First-principles data

- CH2C adsorbate on the RhAl(110) slab with mixed Al–Rh termination and a pre-existing Al adlayer of 15.8 atoms/nm², A = 1.01 nm²: rev-vdW-DF2 (remark: the surface itself rearranges) work function change on adsorption -0.02 eV, highest harmonic wavenumber of the adsorbate 3021 cm-1